First-principles data

AlN (space group P63mc) doped with 1.3×10²¹ cm⁻³ Ge (2.78% of the Al sublattice), neutral dopants in a periodic supercell, undoped r2SCAN lattice parameters, without SOC | HSE06 on r²SCAN geometries (remark: not checked against measurements) | mean energy of the majority-spin Ge p level in the conduction band (above the valence band edge): 6.60 eV | bottom of the majority-spin Ge p level in the conduction band (above the valence band edge): 6.59 eV | top of the majority-spin Ge p level in the conduction band (above the valence band edge): 6.64 eV | filling of the majority-spin Ge p level in the conduction band: 0.0 % | share on Ge of the majority-spin Ge p level in the conduction band: 29 %